Simulation summary

- Ta5Sb [Cmmm]: WC (remark: doubtful: it includes the strain energy of another functional's geometry) E_form -0.04 eV/atom
- Ti8Co6PdPt [P2/m]: EAM (force field) atomic volume 14.8 Å3/atom